CoRuAl₂ (Fm-3m, no. 225) by DFT-r2SCAN → largest site-resolved magnetic moment 0.61 μB, μ_0M_s 0.00 T, Fermi-level spin polarization magnitude 0.00 %, FM stabilisation energy against the most favourable competing order -8 meV per magnetic atom
LiFeAsO₃ (P1, no. 1) by r2SCAN+U → largest site-resolved magnetic moment 3.43 μB, μ_0M_s 0.00 T, FM stabilisation energy against the most favourable competing order -4.9 meV per magnetic atom
Ni₃Pt₅ (Im-3m, no. 229) by DFT-r2SCAN → largest site-resolved magnetic moment 1.01 μB, μ_0M_s 0.49 T, Fermi-level spin polarization magnitude 65 %, FM stabilisation energy against the most favourable competing order 23 meV per magnetic atom
ScMnFe₅InSn₅ (Cmmm, no. 65) by DFT-r2SCAN → largest site-resolved magnetic moment 3.34 μB, μ_0M_s 0.01 T, Fermi-level spin polarization magnitude 8 %, FM stabilisation energy against the most favourable competing order -11 meV per magnetic atom
CsZr₆C₄Sb₃ (R-3m, no. 166) by DFT-r2SCAN (remark: the magnetic order is undecided) → largest site-resolved magnetic moment 0.08 μB, μ_0M_s 0.04 T, Fermi-level spin polarization magnitude 21 %
K₂₄Ir₈O₃₃ (Fmm2, no. 42) by r2SCANh (remark: the magnetic order is undecided) → largest site-resolved magnetic moment 0.67 μB, μ_0M_s 0.04 T, FM stabilisation energy against the most favourable competing order 0.0 meV per magnetic atom
LaLuSb (I4/mmm, no. 139) by DFT-r2SCAN → largest site-resolved magnetic moment 0.30 μB, μ_0M_s 0.00 T, Fermi-level spin polarization magnitude 0.00 %, FM stabilisation energy against the most favourable competing order -6.8 meV per magnetic atom
FeN (F-43m, no. 216) by DFT-r2SCAN → largest site-resolved magnetic moment 3.18 μB, μ_0M_s 0.00 T, FM stabilisation energy against the most favourable competing order -275 meV per magnetic atom
CdCoS₂ (Pna2₁, no. 33) by r2SCAN+rVV10 → largest site-resolved magnetic moment 2.25 μB, μ_0M_s 0.00 T, FM stabilisation energy against the most favourable competing order -111.4 meV per magnetic atom
V₄P₃S (P6₃/mmc, no. 194) by DFT-r2SCAN → largest site-resolved magnetic moment 1.39 μB, μ_0M_s 0.02 T, Fermi-level spin polarization magnitude 10 %
NiGa₂O₄ (Imma, no. 74) by DFT-r2SCAN → largest site-resolved magnetic moment 1.64 μB, μ_0M_s 0.00 T, FM stabilisation energy against the most favourable competing order -11 meV per magnetic atom
HfCo2 (P63/mmc) by DFT-r2SCAN → largest site-resolved magnetic moment 1.55 μB, μ_0M_s 0.65 T, Fermi-level spin polarization magnitude 47 %, FM stabilisation energy against the most favourable competing order 10 meV per magnetic atom
Gd₇Cu₁₆WO₃₂ (C2, no. 5) by r2SCAN+U (remark: the magnetic order is undecided) → largest site-resolved magnetic moment 6.87 μB
Ni3InN (P63/mmc) by DFT-r2SCAN (remark: the magnetic order is undecided) → largest site-resolved magnetic moment 0.05 μB, μ_0M_s 0.03 T, Fermi-level spin polarization magnitude 4 %, FM stabilisation energy against the most favourable competing order 0.0 meV per magnetic atom
Al₄Mo₂O₉ (P-3c1, no. 165) by DFT-HSE06 → largest site-resolved magnetic moment 1.26 μB, μ_0M_s 0.00 T
EuHfS₃ (Pnma, no. 62) by DFT-r2SCAN → largest site-resolved magnetic moment 6.75 μB, μ_0M_s 0.00 T, FM stabilisation energy against the most favourable competing order -5 meV per magnetic atom
ScZrNi6 (P-6m2) by DFT-r2SCAN (remark: the magnetic order is undecided) → largest site-resolved magnetic moment 0.12 μB, μ_0M_s 0.06 T, Fermi-level spin polarization magnitude 74 %, FM stabilisation energy against the most favourable competing order 3 meV per magnetic atom
GdVO₄ (I4₁/amd, no. 141) by DFT-r2SCAN → largest site-resolved magnetic moment 6.88 μB, μ_0M_s 0.00 T, FM stabilisation energy against the most favourable competing order -1 meV per magnetic atom
Sr₃Cu₃Mn₂O₄S₃ (P2, no. 3) by DFT-r2SCAN → largest site-resolved magnetic moment 3.62 μB, μ_0M_s 0.00 T, Fermi-level spin polarization magnitude 0.00 %, FM stabilisation energy against the most favourable competing order -36 meV per magnetic atom
BaMn4O8 (I4/m) by DFT-r2SCAN → largest site-resolved magnetic moment 2.93 μB, μ_0M_s 0.00 T, Fermi-level spin polarization magnitude 0.00 %, FM stabilisation energy against the most favourable competing order -6 meV per magnetic atom
LaCeO₂ (P-4m2, no. 115) by DFT-r2SCAN → largest site-resolved magnetic moment 0.98 μB, μ_0M_s 0.39 T, Fermi-level spin polarization magnitude 85 %, FM stabilisation energy against the most favourable competing order 24.5 meV per magnetic atom
CuAlO(AsO₄) (P2₁/m, no. 11) by r2SCAN+U+rVV10 → largest site-resolved magnetic moment 0.73 μB, μ_0M_s 0.00 T, FM stabilisation energy against the most favourable competing order -4 meV per magnetic atom
Mg₂Fe₃RhO₈ (R-3m, no. 166) by r2SCAN+U → largest site-resolved magnetic moment 4.02 μB, μ_0M_s 0.00 T, FM stabilisation energy against the most favourable competing order -3 meV per magnetic atom; vs expt.: MgRh0.5Fe1.5O4 (alloy, spinel, Fd-3m): saturation moment per atom = 0.133 μB (polycrystal)
Cr₅Se₈ (C2/m, no. 12) by DFT-r2SCAN (remark: the magnetic order is undecided) → largest site-resolved magnetic moment 3.07 μB, μ_0M_s 0.62 T, Fermi-level spin polarization magnitude 91 %, FM stabilisation energy against the most favourable competing order 0.0 meV per magnetic atom
Gd8V7O24 (P-1) by DFT-r2SCAN → largest site-resolved magnetic moment 6.84 μB
CuAlF₆ (P2₁/c, no. 14) by r2SCAN+rVV10 → largest site-resolved magnetic moment 1.18 μB, μ_0M_s 0.00 T, FM stabilisation energy against the most favourable competing order -88 meV per magnetic atom
Cr₂B₂P (C2/m, no. 12) by DFT-r2SCAN → largest site-resolved magnetic moment 1.08 μB, μ_0M_s 0.00 T, Fermi-level spin polarization magnitude 0.00 %, FM stabilisation energy against the most favourable competing order -10 meV per magnetic atom
NaMo2(PO4)3 (C2) by r2SCAN+U → largest site-resolved magnetic moment 1.12 μB, μ_0M_s 0.00 T, FM stabilisation energy against the most favourable competing order -4 meV per magnetic atom
Bi₂NiO₆ (P321, no. 150) by r2SCAN+U → largest site-resolved magnetic moment 1.72 μB, μ_0M_s 0.00 T, FM stabilisation energy against the most favourable competing order -8 meV per magnetic atom
Mg₂Ni₂₁B₆ (Fm-3m, no. 225) by DFT-r2SCAN (remark: the magnetic order is undecided) → largest site-resolved magnetic moment 0.62 μB, μ_0M_s 0.00 T, Fermi-level spin polarization magnitude 0.00 %, FM stabilisation energy against the most favourable competing order -2 meV per magnetic atom
CoPtH (P4/mmm, no. 123) by DFT-r2SCAN → largest site-resolved magnetic moment 1.96 μB, μ_0M_s 0.00 T, Fermi-level spin polarization magnitude 0.00 %, FM stabilisation energy against the most favourable competing order -60 meV per magnetic atom
RbMnZnAs₂ (I-4m2, no. 119) by DFT-r2SCAN → largest site-resolved magnetic moment 3.88 μB, μ_0M_s 0.38 T, Fermi-level spin polarization magnitude 100 %, FM stabilisation energy against the most favourable competing order 39 meV per magnetic atom